Computed values

When W2O7 [R3] is calculated with r2SCAN, the crystal density is 5.85 g cm⁻³, the energy relative to the most stable decomposition products is 25 meV per atom and the crystal binding energy relative to isolated atoms is 6.01 eV atom⁻¹.